We ran r²SCAN on the B_i^{0} defect in Hf3Ge2 (P4/mbm, no. 127) (30-atom simulation cell) and found that its density of states within about 0.4 eV of the Fermi energy is 0.508 states/eV per atom.
When a neutral Ti-on-Sc antisite in Sc3TiN4 (Pm-3m) (32-atom cell) is calculated with PBE, the density of states within about 0.4 eV of the Fermi energy is 0.202 states/eV per atom.
We ran r²SCAN on Ta2NbN3 (P-62c, no. 190) and found that its density of states within about 0.4 eV of the Fermi energy is 0.100 states/eV per atom.
When RuSn2 (I4/mcm, no. 140) is calculated with LAK, the density of states within about 0.4 eV of the Fermi energy is 0.564 states/eV per atom.
We ran BLYP on P substituting for N in NbW2C2N (P3m1) (1 in 4) and found that its density of states within about 0.4 eV of the Fermi energy is 0.200 states/eV per atom.
When the Pt_S^{0} defect in Pt3SSe5 (P3m1, no. 156) (36-atom simulation cell) is calculated with optB88-vdW, the density of states within about 0.4 eV of the Fermi energy is 0.222 states/eV per atom.
We ran LDA+U on the Zn_Cu defect in CuBiOTe (P4/nmm, no. 129) (1 in every 8 substituted) and found that its density of states within about 0.4 eV of the Fermi energy is 0.113 states/eV per atom.
When the v_Hf^{0} defect (site 1 of 3) in Hf5ZrN6 (P2/m, no. 10) (24-atom simulation cell) is calculated with vdW-DF2, the density of states within about 0.4 eV of the Fermi energy is 0.254 states/eV per atom.
When Zr substituting for La in CsCl-type LaZn (Pm-3m) (1 in 16) is calculated with r²SCAN, the density of states within about 0.4 eV of the Fermi energy is 0.905 states/eV per atom.
When Zr2SSe2Te (P3m1) is calculated with r²SCAN, the density of states within about 0.4 eV of the Fermi energy is 0.320 states/eV per atom.
We ran optB88-vdW on the Sb_Sn defect (site 2 of 2) in ordered Si0.5Ge0.25Sn0.25 (P3m1, no. 156) (1 in every 8 substituted) and found that its density of states within about 0.4 eV of the Fermi energy is 0.127 states/eV per atom.
When the v_Ti^{0} defect (site 1 of 3) in WTi7N8 (P-3m1, no. 164) (32-atom simulation cell) is calculated with RPBE, the density of states within about 0.4 eV of the Fermi energy is 0.493 states/eV per atom.
When Pt2NiCuAl4 (Amm2, no. 38) is calculated with PBE, the density of states within about 0.4 eV of the Fermi energy is 0.298 states/eV per atom.
When MnSe2 (Pa-3) is calculated with r²SCAN (remark: not the ground state), the density of states within about 0.4 eV of the Fermi energy is 0.530 states/eV per atom, the spin polarization near the Fermi level is -7.00 % and the largest local spin magnetic moment μ_spin is 3.161 Bohr magnetons. Experiment gives MnSe2 (pyrite, Pa-3) an ordered moment of 5 μB (for Mn).
When the v_Hf^{0} defect (4-fold site) in Hf8C5 (R-3m, no. 166) (26-atom simulation cell) is calculated with r²SCAN, the density of states within about 0.4 eV of the Fermi energy is 0.461 states/eV per atom.
We ran LDA on the H_i^{0} defect in platinum ditelluride (P-3m1, no. 164) (27-atom simulation cell) and found that its density of states within about 0.4 eV of the Fermi energy is 0.380 states/eV per atom.